Simulation summary

Crystal  System  Method  Enthalpy relative to the P21/c phase [meV per atom]
rutile (titania)  P = 10 GPa  PET-MAD-S 1.6 (machine-learned potential)  19.17